[r2SCAN meta-GGA] WPdPt4 (Pmmm): optical reflectivity R at 450 nm = 66 %, optical reflectivity R at 550 nm = 68 %, optical reflectivity R at 633 nm = 68 %, optical reflectivity R at 650 nm = 68 %
[r2SCAN meta-GGA] Ir₆RhSc (#225): optical reflectivity R at 450 nm = 70 %, optical reflectivity R at 550 nm = 74 %, optical reflectivity R at 633 nm = 74 %, optical reflectivity R at 650 nm = 74 %
[r2SCAN meta-GGA] ordered TiTa₀.₅Nb₀.₅C₂ (#10): optical reflectivity R at 450 nm = 41 %, optical reflectivity R at 550 nm = 33 %, optical reflectivity R at 633 nm = 32 %, optical reflectivity R at 650 nm = 32 %
[r2SCAN meta-GGA] Pd₂Rh₂Hf₃ (#12): optical reflectivity R at 450 nm = 46 %, optical reflectivity R at 550 nm = 47 %, optical reflectivity R at 633 nm = 48 %, optical reflectivity R at 650 nm = 48 %
[r2SCAN meta-GGA] Al₂Au₄CuMg (#166): optical reflectivity R at 450 nm = 72 %, optical reflectivity R at 550 nm = 67 %, optical reflectivity R at 633 nm = 66 %, optical reflectivity R at 650 nm = 66 %
[r2SCAN meta-GGA] AcRePO (P4/nmm): optical reflectivity R at 450 nm = 19 %, optical reflectivity R at 550 nm = 39 %, optical reflectivity R at 633 nm = 27 %, optical reflectivity R at 650 nm = 26 %
[r2SCAN meta-GGA] InPd₉Y₂ (#123): optical reflectivity R at 450 nm = 56 %, optical reflectivity R at 550 nm = 54 %, optical reflectivity R at 633 nm = 51 %, optical reflectivity R at 650 nm = 51 %
[r2SCAN meta-GGA] Pt₂Rh₂La₅ (#64): optical reflectivity R at 450 nm = 50 %, optical reflectivity R at 550 nm = 51 %, optical reflectivity R at 633 nm = 54 %, optical reflectivity R at 650 nm = 56 %
[r2SCAN meta-GGA] Zn₂Cu₃Zr (#194): optical reflectivity R at 450 nm = 46 %, optical reflectivity R at 550 nm = 54 %, optical reflectivity R at 633 nm = 61 %, optical reflectivity R at 650 nm = 62 %
[r2SCAN meta-GGA] Co₃Zr₂Sc (#123): optical reflectivity R at 450 nm = 51 %, optical reflectivity R at 550 nm = 46 %, optical reflectivity R at 633 nm = 45 %, optical reflectivity R at 650 nm = 45 %
[r2SCAN meta-GGA] Sn₄PdRh₃Ca₂ (#115): optical reflectivity R at 450 nm = 44 %, optical reflectivity R at 550 nm = 56 %, optical reflectivity R at 633 nm = 62 %, optical reflectivity R at 650 nm = 64 %
[r2SCAN+rVV10] Te (#221): optical reflectivity R at 450 nm = 97 %, optical reflectivity R at 550 nm = 97 %, optical reflectivity R at 633 nm = 98 %, optical reflectivity R at 650 nm = 98 %
[r2SCAN meta-GGA] Ru₂ZrSc₂ (#65): optical reflectivity R at 450 nm = 44 %, optical reflectivity R at 550 nm = 47 %, optical reflectivity R at 633 nm = 56 %, optical reflectivity R at 650 nm = 57 %
[r2SCAN meta-GGA] La₆Si₂ON (#225): optical reflectivity R at 450 nm = 43 %, optical reflectivity R at 550 nm = 50 %, optical reflectivity R at 633 nm = 47 %, optical reflectivity R at 650 nm = 47 %
[r2SCAN meta-GGA] Sr2PdCu3Sn4 (P-4m2): optical reflectivity R at 450 nm = 40 %, optical reflectivity R at 550 nm = 57 %, optical reflectivity R at 633 nm = 67 %, optical reflectivity R at 650 nm = 68 %
[r2SCAN meta-GGA] Au₉Pt₃Sr (#12): optical reflectivity R at 450 nm = 52 %, optical reflectivity R at 550 nm = 55 %, optical reflectivity R at 633 nm = 57 %, optical reflectivity R at 650 nm = 57 %
[r2SCAN meta-GGA] Ru₂Ca₂CAs₂ (#12): optical reflectivity R at 450 nm = 44 %, optical reflectivity R at 550 nm = 42 %, optical reflectivity R at 633 nm = 42 %, optical reflectivity R at 650 nm = 42 %
[r2SCAN meta-GGA] Cu₇Mg (#225): optical reflectivity R at 450 nm = 51 %, optical reflectivity R at 550 nm = 71 %, optical reflectivity R at 633 nm = 79 %, optical reflectivity R at 650 nm = 82 %
[r2SCAN meta-GGA] CuRh₄Sc₃ (#166): optical reflectivity R at 450 nm = 43 %, optical reflectivity R at 550 nm = 48 %, optical reflectivity R at 633 nm = 56 %, optical reflectivity R at 650 nm = 57 %
[r2SCAN meta-GGA] SnIn₃ (#71): optical reflectivity R at 450 nm = 89 %, optical reflectivity R at 550 nm = 88 %, optical reflectivity R at 633 nm = 87 %, optical reflectivity R at 650 nm = 87 %
[r2SCAN meta-GGA] AuCuIr (#129): optical reflectivity R at 450 nm = 66 %, optical reflectivity R at 550 nm = 70 %, optical reflectivity R at 633 nm = 70 %, optical reflectivity R at 650 nm = 71 %
[r2SCAN meta-GGA] Rh₂Zr₆Hf (#12): optical reflectivity R at 450 nm = 54 %, optical reflectivity R at 550 nm = 58 %, optical reflectivity R at 633 nm = 60 %, optical reflectivity R at 650 nm = 60 %
[r2SCAN meta-GGA] Mg3NiIr2In3 (P-62m): optical reflectivity R at 450 nm = 47 %, optical reflectivity R at 550 nm = 57 %, optical reflectivity R at 633 nm = 62 %, optical reflectivity R at 650 nm = 63 %
[r2SCAN+rVV10] ordered LaTe₀.₅S₀.₅ (#166): optical reflectivity R at 450 nm = 18 %, optical reflectivity R at 550 nm = 16 %, optical reflectivity R at 633 nm = 37 %, optical reflectivity R at 650 nm = 44 %